| formula | symmetry | system | theory | remark | result |
|---|---|---|---|---|---|
| orthorhombic GeNi | - | - | DFT (r2SCAN) | doubtful: it includes the strain energy of another functional's geometry | ΔH_f -0.3 eV atom⁻¹ |
| COV2 | R-3m, no. 166 | under biaxial strain of +2% in the (0001) plane | DFT (r2SCAN) | - | density of states at the Fermi energy 0.500 states/eV per atom; avg. Fermi velocity v_F 3.942 10⁵ m/s |